[DFT (PBEsol)] A15 Mo3Ge (Pm-3n), tantalum-on-germanium substitution (Ta_Ge), 1 in every 8 substituted: average DOS within approximately ±0.4 eV of the Fermi level = 0.552 states/eV per atom
[DFT (PBEsol)] La2Rh4GaSn3 (P-4m2), neutral rhodium vacancy (V_Rh) (site 2 of 3), 30 atoms per supercell, pure elements as reference: formation energy E_f = 0.91 eV